Simulation summary

Task: estimate the RPBE + harmonic transition-state theory on rescaled r²SCAN geometries and vibrations result for N$_\text{i}$ diffusion in platinum [Fm$\bar{3}$m] (remark: the same calculation in r2SCAN missed its lab check on diffusivities; run without spin, though r2SCAN would give the crystal moments).
Answer: log₁₀[D(100 °C)/(m² s⁻¹)] -27.6, log₁₀[D(400 °C)/(m² s⁻¹)] -18.1, log₁₀[D(800 °C)/(m² s⁻¹)] -13.6, effective activation energy of diffusivity, −k$_{B}$ d(ln D)/d(1/T), at 400 °C 1.59 eV and log₁₀[D₀/(m² s⁻¹)] at 400 °C -6.2

Task: estimate the harmonic transition-state theory on optB88-vdW//rev-vdW-DF2 result for the reaction Mo((CH3)3CN)2(N(CH3)2)* → Mo((CH3)3CN)2* + N(CH3)2* on Mo(321) (remark: the same calculation in rev-vdW-DF2 missed its lab check on barriers).
Answer: log10 k$_{f}$(200 °C) in s⁻¹ 7.4, log10 k$_{f}$(300 °C) in s⁻¹ 8.5, log10 k$_{f}$(400 °C) in s⁻¹ 9.3 and common logarithm of the rate constant of the back reaction in s⁻¹ per site, at 300 °C and unit coverages -2.0

Task: estimate the r²SCAN result for substitutional Li on the In site (Li$_\text{In}$) in c-indium(III) oxide (ground-state configuration in each charge state) (remark: not checked against measurements).
Answer: lowest principal value of the force dipole tensor at defect charge q = 0 (positive when it dilates the crystal) -9.6 eV, second-largest principal component of the elastic dipole tensor for charge state 0 (positive if the defect expands the lattice) -2.1 eV and maximum eigenvalue of the elastic dipole tensor P$_{ij}$ for q = 0 (positive = expansive) 1.2 eV

Task: estimate the r²SCAN on HSE06 geometries result for the complex formed by substitutional Ge on the Si site and substitutional P on the Si site (Ge$_\text{Si}$–P$_\text{Si}$) in alpha-quartz silicon dioxide [P3$_{2}$21] (charge 0, spin 1/2, about C1 symmetry, nucleus: Si with 4 O at 1.60 to 1.62 Å, 3.15 Å from the atom with the most spin) (remark: this charge is never the stable one; the isotropic part lacks core polarization).
Answer: isotropic HFCC of ²⁹Si -15.8 MHz and anisotropic ²⁹Si hyperfine constant b (A∥ = a + 2b) -1.18 MHz